Computed values

r2SCAN+SOC predicts that ZrCuGeAs in P4/nmm (remark: The undoped crystal's own electrons and holes change the coefficient by 10 μV/K or more up to 10²¹ per cm³ at 300 K, up to 10²¹ at 600 K and up to 10²¹ at 900 K, and the second set's often at heavier doping and lower temperature too. Those values, of which some even have their sign reversed, hang on the overlap, and on giving electrons and holes the same relaxation time. r2SCAN can close a real gap) has an intrinsic σ/τ along the a axis at 300 K of 260 ×10¹⁸ per Ω m s, an intrinsic σ/τ along the a axis at 600 K of 250 ×10¹⁸ per Ω m s, an intrinsic σ/τ along the a axis at 900 K of 250 ×10¹⁸ per Ω m s, a ratio of c-axis electrical conductivity to relaxation time at 300 K without doping of 61 ×10¹⁸ per Ω m s, a ratio of c-axis electrical conductivity to relaxation time at 600 K without doping of 63 ×10¹⁸ per Ω m s and a ratio of c-axis electrical conductivity to relaxation time at 900 K without doping of 66 ×10¹⁸ per Ω m s.

r2SCAN+SOC gives TlSe-type indium(II) telluride (remark: The undoped crystal's own electrons and holes change the coefficient by 10 μV/K or more up to 10¹⁹ per cm³ at 300 K, up to 10²⁰ at 600 K and up to 10²⁰ at 900 K, and the second set's often at heavier doping and lower temperature too. Those values, of which some even have their sign reversed, hang on the overlap, and on giving electrons and holes the same relaxation time. r2SCAN can close a real gap. HSE06 gives these bands a gap of 0.15 eV) an undoped conductivity σ divided by scattering time τ at 300 K of 2.8 ×10¹⁸ per Ω m s, an undoped conductivity σ divided by scattering time τ at 600 K of 5.7 ×10¹⁸ per Ω m s and an undoped conductivity σ divided by scattering time τ at 900 K of 9.2 ×10¹⁸ per Ω m s.

r2SCAN+SOC gives ZnBa₂As₂ in Ibam (remark: The undoped crystal's own electrons and holes change the coefficient by 10 μV/K or more up to 10¹⁹ per cm³ at 900 K, and the second set's often at heavier doping and lower temperature too. Those values hang on the gap, and on giving electrons and holes the same relaxation time. r2SCAN usually makes a gap too narrow. HSE06 gives these bands a gap of 1.11 eV) an undoped conductivity σ divided by scattering time τ at 600 K of 0.0020 ×10¹⁸ per Ω m s and an undoped conductivity σ divided by scattering time τ at 900 K of 0.063 ×10¹⁸ per Ω m s.

r2SCAN+SOC predicts that Ga₂CuAgTe₂Se₂ in C2 (remark: The undoped crystal's own electrons and holes change the coefficient by 10 μV/K or more up to 10¹⁸ per cm³ at 600 K and up to 10¹⁹ at 900 K, and the second set's often at heavier doping and lower temperature too. Those values, of which some even have their sign reversed, hang on the gap, and on giving electrons and holes the same relaxation time. r2SCAN usually makes a gap too narrow. HSE06 gives these bands a gap of 1.07 eV) has a ratio of electrical conductivity to relaxation time along the highest-conductivity axis at 300 K without doping of 5.5e-05 ×10¹⁸ per Ω m s, a ratio of electrical conductivity to relaxation time along the highest-conductivity axis at 600 K without doping of 0.023 ×10¹⁸ per Ω m s, a ratio of electrical conductivity to relaxation time along the highest-conductivity axis at 900 K without doping of 0.22 ×10¹⁸ per Ω m s, a second-largest eigenvalue of the σ/τ tensor at zero doping and 300 K of 5.1e-05 ×10¹⁸ per Ω m s, a second-largest eigenvalue of the σ/τ tensor at zero doping and 600 K of 0.022 ×10¹⁸ per Ω m s and a second-largest eigenvalue of the σ/τ tensor at zero doping and 900 K of 0.21 ×10¹⁸ per Ω m s.